First-principles data

At the transition-state theory on HSE06-D3(BJ)//r2SCAN+rVV10 with a ωB97M-V cluster correction level, the etch step (*Si)Si(OH)3 + H2O2(g) → *Si(OH) + Si(OH)4(g) (H2O2 breaking the last Si-Si back bond; once the site has reacted with 2 H2O) on Si(110):H (1 H per top Si) (cell area 1.25 nm²) (remark: r2SCAN+rVV10 missed its lab check on barriers; a lower path may exist) shows a common logarithm of the rate in s⁻¹ per empty site for crossing the barrier from the gas at 1 Torr and 25 °C of -13.9, a common logarithm of the rate in s⁻¹ per empty site for crossing the barrier from the gas at 1 Torr and 250 °C of -7.6, a common logarithm of the rate in s⁻¹ per empty site for crossing the barrier from the gas at 1 Torr and 600 °C of -4.0, a decadic logarithm of the barrier-crossing rate constant in s⁻¹ from the adsorbed state at 25 °C of -10.5, a decadic logarithm of the barrier-crossing rate constant in s⁻¹ from the adsorbed state at 250 °C of -1.1 and a decadic logarithm of the barrier-crossing rate constant in s⁻¹ from the adsorbed state at 600 °C of 4.0.
At the transition-state theory on HSE06-D3(BJ)//r2SCAN+rVV10 with a CCSD(T) cluster correction level, the reaction O-GeH3* + H2O → O-GeH2(OH)* + H2 (co-reactant's ligand exchange; following O-H* + Ge2H6 → O-GeH3* + GeH4; the grafted Ge is bonded to one O of the surface; GeH3 = germyl) on hydroxylated α-cristobalite SiO2(101) (single silanols, 4.9 OH/nm²) (cell area 1.63 nm²) (remark: r2SCAN+rVV10 missed its lab check on barriers) shows a log_10 r for barrier crossing from the gas phase (r in s⁻¹ per unoccupied site, p = 1 Torr, T = 100 °C) of -19.6, a log_10 r for barrier crossing from the gas phase (r in s⁻¹ per unoccupied site, p = 1 Torr, T = 200 °C) of -15.5, a log_10 r for barrier crossing from the gas phase (r in s⁻¹ per unoccupied site, p = 1 Torr, T = 300 °C) of -12.9, a log_10 r for barrier crossing from the gas phase (r in s⁻¹ per unoccupied site, p = 1 Torr, T = 400 °C) of -11.0, a decadic logarithm of the unimolecular rate constant (s⁻¹) for reaction of the adsorbed complex at 100 °C of -17.3 and a decadic logarithm of the unimolecular rate constant (s⁻¹) for reaction of the adsorbed complex at 200 °C of -11.5.
At the transition-state theory on rev-vdW-DF2//r2SCAN+rVV10 level, the etch step (*Ge)GeH2F + H2O(g) → *GeH + GeH2F(OH)(g) (H2O breaking the last Ge-Ge back bond) on Ge(111):H (1 H per top Ge) (cell area 1.25 nm²) (remark: r2SCAN+rVV10 missed its lab check on barriers) shows a common logarithm of the rate in s⁻¹ per empty site for crossing the barrier from the gas at 1 Torr and 25 °C of -17.3, a common logarithm of the rate in s⁻¹ per empty site for crossing the barrier from the gas at 1 Torr and 250 °C of -9.0, a common logarithm of the rate in s⁻¹ per empty site for crossing the barrier from the gas at 1 Torr and 600 °C of -4.4, a decadic logarithm of the barrier-crossing rate constant in s⁻¹ from the adsorbed state at 25 °C of -11.4, a decadic logarithm of the barrier-crossing rate constant in s⁻¹ from the adsorbed state at 250 °C of -1.3 and a decadic logarithm of the barrier-crossing rate constant in s⁻¹ from the adsorbed state at 600 °C of 4.1.